Simulation summary

Q: What does r2SCAN+rVV10 give for monoclinic ordered Ba₁.₅Ca₀.₅Pt [C2/m, No. 12]?
A: The shortest Ca–Pt distance is 2.90 Å and the shortest Ba–Pt distance is 3.02 Å.

Q: What does r2SCAN give for tetragonal MgPd₁₅Sb₄ [P4/mmm, No. 123]?
A: The shortest Pd–Sb distance is 2.73 Å, the shortest Mg–Pd distance is 2.80 Å and the minimum Pd–Pd interatomic distance is 2.80 Å.

Task: estimate the r2SCAN result for cubic MgRhCuZn [F4̄3m, No. 216].
Answer: shortest Mg–Cu distance 2.61 Å, shortest Mg–Rh distance 2.61 Å and shortest Rh–Zn distance 2.61 Å

Q: What does r2SCAN give for orthorhombic Cu₄Au₃Ga [Immm, No. 71]?
A: The minimum Cu–Cu interatomic distance is 2.54 Å, the shortest Cu–Au distance is 2.64 Å and the shortest Au–Ga distance is 2.69 Å.

Task: estimate the r2SCAN+rVV10 result for trigonal SrAu₂Te₂ [P3̄m1, No. 164].
Answer: shortest Au–Te distance 2.70 Å and shortest Sr–Au distance 3.36 Å

Q: What does r2SCAN give for orthorhombic SrFe₂In₃ [Cmcm, No. 63]?
A: The shortest Fe–In distance is 2.66 Å and the shortest Sr–In distance is 3.50 Å.

Q: What does r2SCAN give for monoclinic Pb₃Cu₃(PO₄)₄ [C2/c, No. 15]?
A: The shortest P–O distance is 1.52 Å, the shortest Cu–O distance is 1.91 Å and the shortest Pb–O distance is 2.35 Å.

Task: estimate the r2SCAN result for tetragonal CrNi₆Cu [P4/mmm, No. 123].
Answer: shortest Cr–Ni distance 2.48 Å, shortest Ni–Cu distance 2.48 Å and minimum Ni–Ni interatomic distance 2.48 Å

Q: What does r2SCAN+rVV10 give for rhombohedral NbHPo₂ [R3m, No. 160]?
A: The shortest Nb–H distance is 2.12 Å, the shortest H–Po distance is 2.92 Å and the shortest Nb–Po distance is 2.92 Å.

Q: What does r2SCAN give for orthorhombic Sr₃Mg₆Zn₅ [Pmmn, No. 59]?
A: The minimum Zn–Zn interatomic distance is 2.59 Å, the shortest Mg–Zn distance is 2.79 Å and the shortest Sr–Zn distance is 3.29 Å.

Task: estimate the r2SCAN result for orthorhombic Hf₂Ni₂Si₃ [Cmcm, No. 63].
Answer: shortest Ni–Si distance 2.23 Å and shortest Hf–Si distance 2.70 Å

Task: estimate the r2SCAN+rVV10 result for triclinic KS₂F₉ [P1̄, No. 2].
Answer: shortest S–F distance 1.57 Å and shortest K–F distance 2.62 Å